Compound; Space group; System; Theory; Remark; Result; experiment
In8Te2Se3S3; P3m1, no. 156; -; DFT (LDA); doubtful: the gap is so narrow that the bands may be crossed or inverted; calculated band gap 0.12 eV; -
BiSbSTe2; R3m, no. 160; free-standing 2D crystal, 1L; PBE+D3; doubtful; conduction band minimum below the vacuum level 4.89 eV; -
ordered AlSb0.5As0.5; P-4m2, no. 115; Te_As, 1 out of 8; hybrid DFT (HSE06); -; "calculated largest Eg near the Fermi energy 1.340 eV; calculated gap between the highest occupied and lowest unoccupied levels 0.000 eV"; -
Y4P2S3; P-43m; -; DFT-PBE; -; "hole conductivity effective mass (directional harmonic mean) 0.206 m0; shear modulus (VRH average) 9.86 GPa; polycrystalline Young's modulus (Hill) 27.68 GPa; stiffness matrix element C11 73.54 GPa; stiffness matrix element C12 34.72 GPa; stiffness matrix element C44 6.04 GPa"; -
SnSi5Ge6; P3m1, no. 156; In_Sn, 1 out of 4; DFT (r2SCAN); doubtful: the moment doesn't fit the electron count, so bands are partly filled on this k-mesh; "net μ_spin per cell 0.556 μB; largest local spin magnetic moment μ_spin 0.046 μB"; -
InBiAsSb; R3m, no. 160; -; DFT (r2SCAN); doubtful; average electron speed at the Fermi level 9.563 10⁵ m/s; -
In2MnO4; I4_1/amd, no. 141; F_O, 1 out of 16; DFT (r2SCAN); doubtful; "net μ_spin per cell 0.031 μB; largest local spin magnetic moment μ_spin 4.101 μB"; -
LiMgP; P-62m, no. 189; (10-10) surface, slab thickness = 5.7 Å; DFT-PBEsol; doubtful: it includes the strain energy of another functional's geometry; surface energy γ 1.15 J/m^2; -
Pt10AuAlAsP; Pmm2; -; DFT-PBE; -; mean nearest-neighbour (NN) distance of arsenic for a coordination number of 8 2.531 Å; -
Heusler VMn2Al; Fm-3m; (110) surface, 4.1 Å film; DFT-PBEsol; doubtful; "DOS near EF (about ±0.2 eV) 0.882 states/eV per atom; spin polarization near the Fermi level -38.53 %; largest local spin magnetic moment μ_spin 2.238 μB"; -
Nb2Ta2SSe7; Cm, no. 8; -; PBE+D3(BJ); -; formation enthalpy -0.85 eV/atom; -
B2NP; R3m, no. 160; (11-20) surface, slab thickness = 7.3 Å; DFT-PBE; -; "mean distance to the closest neighbouring atom 1.636 Å; slab thickness between the outermost nuclei 6.631 Å; minimum interatomic distance 1.479 Å"; -
Fe2Re2HfCd; Pm, no. 6; -; MACE-MPA-0 (machine-learned potential); -; formation enthalpy 0.03 eV/atom; -
γ-brass Zn8Ag5; -; -; DFT-PBEsol; doubtful: the k-mesh, or the interpolation on it, may be too coarse; DOS near EF (about ±0.4 eV) 0.197 states/eV per atom; -
Ca3S2Se; P-6m2, no. 187; (11-20) surface, slab thickness = 10.0 Å; DFT (r2SCAN); -; ionisation energy 4.60 eV; -
Zr3Si2; P4/mbm, no. 127; (100) surface, slab thickness = 3.6 Å; DFT (r2SCAN); -; E_vac − EF 3.63 eV; -
AgGaSeTe; Cc; (010) surface, 12.9 Å film; DFT-PBEsol; -; surface energy γ 0.30 J/m^2; -
VTa2C3; P-3m1, no. 164; -; DFT-PBE; without LO-TO splitting; top zone-centre optical mode 664 cm^-1; -
Al3In; I4/mmm; neutral Al vacancy (site 1 of 2), 36-atom cell, In-rich; DFT (r2SCAN); -; ΔEf 0.17 eV; -
Ga3PtY; I-4m2, no. 119; (100) surface, slab thickness = 6.1 Å; DFT (r2SCAN); -; DOS near EF (about ±0.2 eV) 0.452 states/eV per atom; -
ordered Si0.5Ge0.5; C2/c, no. 15; (001) surface, H-terminated 5.6 Å slab; DFT-PBEsol; -; surface energy referenced to the bulk and molecular H2 0.433 J/m^2; -
Ga2NAs; P3m1, no. 156; (11-20) surface, slab thickness = 3.6 Å; RPBE; -; conduction band minimum below the vacuum level 3.11 eV; -
L10 NiPt; P4/mmm; neutral Pt-on-Ni antisite, 32-atom cell; DFT-PBEsol; -; "DOS near EF (about ±0.4 eV) 1.413 states/eV per atom; spin polarization near the Fermi level -37.79 %; largest local spin magnetic moment μ_spin 0.798 μB"; -
ordered K0.4Na0.6Cl; I4/mmm, no. 139; -; DFT-PBEsol; -; "wavenumber of the lowest-lying optical phonon at the Brillouin zone centre (negative if imaginary) 41.36 cm^-1; ε∞ (isotropic average) 2.482; mean long-wavelength refractive index 1.575; birefringence n∥ − n⊥ relative to the optic axis -0.007"; -
AlInGa2P3As; Pm; neutral As vacancy, 32-atom cell; hybrid DFT (HSE06); doubtful; "calculated largest Eg near the Fermi energy 0.652 eV; net μ_spin per cell 0.000 μB; largest local spin magnetic moment μ_spin 0.000 μB"; -
In; R-3m, no. 166; (10-10) surface, slab thickness = 9.3 Å; PET-MAD-S 1.6 (machine-learned potential); -; surface energy γ 0.37 J/m^2; In (I4/mmm): mean surface energy = 0.674 J/m² (high temperature, near melting point)
CdZn3O4; P3m1; (11-20) surface, 8.4 Å film; DFT-PBE; -; conduction band minimum below the vacuum level 4.87 eV; -
blue gold (In2Au); -; (110) surface, slab thickness = 9.2 Å; DFT-PBEsol; -; E_vac − EF 4.32 eV; -
IrBa2O4; I4/mmm, no. 139; (001) surface, slab thickness = 6.5 Å; DFT (LDA); -; surface energy γ 0.59 J/m^2; -
Al2GaScS6; R3, no. 146; Pb_Al (site 2 of 2), 1 out of 6; DFT (LDA); doubtful: it includes the strain energy of another functional's geometry; substitution energy E_sub 3.05 eV; -
Ga3InCdMgO8; R3m, no. 160; -; DFT-PBEsol; -; B0 161 GPa; -
AlGa2BN2P2; Pm, no. 6; -; WC; -; volume 13.6 Å^3/atom; -